Computed values

1. (10-10) LuY surface (R-3m), 7.0 Å film: DFT (PBEsol) electron work function 3.21 eV
2. (1 1 0) TiTaAl2 surface (Pmmm), 9.3 Å film: DFT (PBEsol) electron work function 4.56 eV